DFT results

| formula | space group | system | functional | remark | result |
|---|---|---|---|---|---|
| ZnPtSb | F-43m, #216 | - | rSCAN | - | formation energy -0.4 eV per atom |
| Ca2AgIn | P4/mmm, #123 | - | PET-OMat-S (machine-learned potential) | - | formation energy -0.4 eV per atom |
| LaPdSiN | P4/nmm, #129 | - | r2SCAN | - | calculated band gap 0.0 eV |
| Nb3VSi2C2 | P3m1, #156 | with the lattice vectors of Nb3VGa2C2 | r2SCAN | - | mean distance to the nearest neighbour 2.302 Å; mean distance from the Si site to its 12 nearest neighbours 2.922 Å |
| BiSbO4 | Cm, #8 | - | r²SCAN+D3(BJ) | - | hole mass (harmonic mean over directions) 1.224 m_e |
| TiWCoCu | Pmmm, #47 | +1% uniaxial deformation along [001] | optB88-vdW | - | volume 13 Å³ per atom |
| Cs2ZrCl4Br2 | C2/m, #12 | - | PBEsol | without LO-TO splitting | highest zone-center phonon 298 cm⁻¹ |
| B7As2Sb5 | R3m, #160 | - | r2SCAN | - | lowest optical phonon at the zone centre (negative if imaginary) 56.41 cm⁻¹ |
| ReTiB2 | Amm2 | - | HSEsol | - | lowest optical phonon at the zone centre (negative if imaginary) 208.7 cm⁻¹ |
| ordered Ga0.5Al0.5BP2 | Amm2, #38 | -3% biaxial strain parallel to (001) | HSE06 | - | longest distance from P to its first shell of neighbours 2.293 Å; strain normal to the (001) plane 1.751 % |
| ZnCd2O3 | Cmc21, #36 | - | mTASK | - | hole mass (harmonic mean over directions) 0.552 m_e |
| Hf2GaGe3 | R-3m, #166 | - | r2SCAN | - | volume 18 Å³ per atom |